First-principles data

Task: estimate the r2SCAN+rVV10 result for Y₃Pd₂ (R3̄, no. 148).
Answer: computed electronic band gap 0.00 eV

Q: What does HSE06 with spin-orbit coupling give for Sc3SiSe2 (C2/c)?
A: The computed electronic band gap is 0.00 eV.